| Compound | Case | Theory | CuBr restoring force (t = 234.66 fs) [eV/Å] | CuBr restoring force (t = 342.28 fs) [eV/Å] |
|---|---|---|---|---|
| initially adsorbate-free Cu(111) slab with Br added at an areal density of 4.6 nm⁻² | recoil ejection of CuBr from the surface, outward normal recoil on the CuBr moiety as a whole, bridging ligands shared with neighbours included, surface coordination 9 Cu-Cu/2 Br-Cu, Cu 2.02 Å down from the highest atom, 0.66 nm² surface cell, 0 K, 5.127 eV, one trajectory | r²SCAN molecular dynamics | 0.62 | 0.15 |